First-principles data

With r2SCAN, we obtain for a neutral Mg vacancy in Mg-Rh-In compound MgRh2In in P4/mmm (pure-element reservoirs, 32-atom supercell) (remark: doubtful) a defect formation enthalpy ΔHf of 3.5 eV.
With HSE12s, we obtain for a (100) slab of Rb2ZnAsH in P2_1/m (d_slab = 13.4 Å) a computed band gap of 1.7 eV.
With HSE06, we obtain for a substitutional Li impurity at the Pb site (site 3 of 4) in Pb8S6SeTe in P2/m (substituted fraction x = 1/16) a computed largest energy gap near the Fermi level of 0.575 eV and a computed HOMO-LUMO energy gap ΔEHL of 0.000 eV.
With BEEF-vdW, we obtain for LaIrSiN in P4/nmm an average DOS within approximately ±0.4 eV of the Fermi level of 0.344 states/eV per atom.
With LDA, we obtain for a (101) slab of Ba-Mg compound Ba4Mg3 in I4/mmm (d_slab = 12.5 Å) a WF of 1.4 eV.
With LAK, we obtain for scandium gallium aluminum arsenide (Sc2GaAlAs4) in Amm2 an electron effective mass m* of 0.43 m_e.
Calculations on a neutral C-on-N antisite (site 1 of 3) in ZrNb3CN3 in P3m1 (32-atom cell) with LDA yield an average DOS within approximately ±0.4 eV of the Fermi level of 0.390 states/eV per atom.
With r2SCAN+rVV10, we obtain for a substitutional Sn impurity at the Ni site in barium nickel oxide (Ba3NiO4) in R-3c (substituted fraction x = 1/4) a substitution energy E_sub of -0.6 eV.
With PBEsol, we obtain for a (100) slab of sodium indium gallium selenide (Na2InGaSe4) in I-4 (d_slab = 6.7 Å) an E_vac − E_VBM of 5.4 eV.
With r2SCAN, we obtain for a neutral Zn-on-Ga antisite defect in Ba-Zn-Ga compound BaZnGa in P6_3/mmc (pure-element reservoirs, 24-atom supercell) a defect formation enthalpy ΔHf of 0.6 eV.
With PBEsol, we obtain for a substitutional Bi impurity at the Sn site in lead tin selenide (Pb5Sn2Se7) in P-1 (substituted fraction x = 1/4) a substitution energy E_sub of 0.5 eV.
With SevenNet-l3i5 (machine-learned potential), we obtain for a neutral Ca vacancy (site 2 of 3) in Ca-Mg compound Ca5Mg in P-6m2 (supercell of 24 atoms, under magnesium-rich conditions) a defect formation enthalpy ΔHf of 0.2 eV.
With HSE06, we obtain for a (110) slab of Na3BrI2 in I4/mmm (d_slab = 15.7 Å) an E_vac − E_VBM of 6.7 eV.
Calculations on a substitutional Te impurity at the At site in GeBrAt in P3m1 (substituted fraction x = 1/9) with r2SCAN+rVV10 yield a substitution energy E_sub of 1.2 eV.
Calculations on LiBSe2 in I-42d with rMS-RPBEl yield a mean atomic volume of 18 Å³ per atom.
With PBEsol, we obtain for a substitutional Cd impurity at the Al site (site 2 of 2) in indium gallium aluminum phosphide (InGaAl2P4) in I-4 (substituted fraction x = 1/10) a substitution energy E_sub of 1.9 eV.
Calculations on a substitutional Bi impurity at the Se site in Na3NbS2Se2 in Fmm2 (substituted fraction x = 1/8) with r2SCAN (remark: doubtful: it includes the strain energy of another functional's geometry) yield a substitution energy E_sub of 3.2 eV.
With PBEsol, we obtain for a (100) slab of strontium gold phosphide (SrAu2P) in I-4m2 (d_slab = 8.7 Å) a surface energy of 0.8 J m⁻².
With HSE06, we obtain for a (100) slab of Rb2PBr5 in I4mm (d_slab = 7.7 Å) a computed band gap of 3.6 eV.
Calculations on a substitutional Ge impurity at the Bi site in HBiSe2O6 in Cmc2_1 (substituted fraction x = 1/4) with r2SCAN+D3(BJ) (remark: doubtful) yield a total spin magnetic moment of the cell of 1 μB.
Calculations on a (11-20) slab of hafnium titanium niobium nitride (HfTiNbN3) in P3m1 (d_slab = 6.2 Å) with HSEsol+SOC (remark: doubtful: it includes the strain energy of another functional's geometry) yield a surface energy of 2.8 J m⁻².
Calculations on the (110) surface of VMo4Ir5 in P4/mmm (7.7 Å film) with SevenNet-0 (machine-learned potential) yield a surface energy of 2.6 J m⁻².
Calculations on a substitutional Ti impurity at the Cr site (site 2 of 2) in calcium chromium selenide (CaCr2Se4) in P2/m (substituted fraction x = 1/8) with PBEsol (remark: doubtful: the moment doesn't fit the electron count, so bands are partly filled on this k-mesh) yield a total spin magnetic moment of the cell of 21.65 μB and a highest spin magnetic moment among all atomic sites of 2.923 μB.
Calculations on a (11-20) slab of B2NP in R3m (d_slab = 4.4 Å) with PBEsol yield an average DOS within approximately ±0.2 eV of the Fermi level of 0.117 states/eV per atom.